GGA-PBEsol gives purple plague (AuAl2) in Fm-3m a softest optical mode frequency at q = 0 (negative if unstable) of 228.6 cm-1.